Calculations on LiMgPdSn-type AlCoFeTi (temperature: 300, carriers: electrons, doping: 19) with r2SCAN's bands with HSE06's correction to the gap (with spin-orbit coupling) yield a calculated band-gap energy (incl. SOC) of 1.43 eV.